[DD-RSH-CAM] As2Se3 in C2/m, ruthenium incorporated on the arsenic sublattice, Wyckoff letter i, multiplicity 4, bonded to 6 Se, mean bond length 2.68 Å (remark: this charge state isn't settled): nearest-neighbour Ru–Se distance, charge state -1 = 2.48 Å, displacement of Ru from the lattice site in charge state -1 = 0.19 Å
[DD-RSH-CAM] 2H-WSe2 in P63/mmc, interstitial Ru: nearest-neighbour Ru–Se distance, charge state +2 = 2.50 Å, nearest-neighbour Ru–Se distance, charge state +1 = 2.36 Å, nearest-neighbour Ru–Se distance, charge state 0 = 2.33 Å, nearest-neighbour Ru–Se distance, charge state -1 = 2.31 Å, nearest-neighbour Ru–Se distance, charge state -2 = 2.29 Å